RuScSi2 (Pnma, no. 62) / r²SCAN / incompressibility: 137 GPa